Computed values

- tetragonal Fe₄Co₄C [I4/mmm], transition: Curie: PBE linear response, Monte Carlo Curie point from linear-response theory 1296 K